According to rev-vdW-DF2, the band of the symmetric N-C stretch of CH3 bonded to N (2 modes per cell) at the reacting site before the step O-H* + O-Hf(C5H5)(NMe2)2* → (O)2Hf(C5H5)(NMe2)* + HNMe2 (earlier: HfCp(NMe2)3 binds at O-H and loses NMe2 as HNMe2) on amorphous SiO2 surface model (OH coverage = 4.1 nm⁻²) (1.5 nm² surface cell) (remark: not checked against measurements; one small patch, and a learned potential made the glass) has an infrared intensity per cell for polarization perpendicular to the surface of 32 km/mol.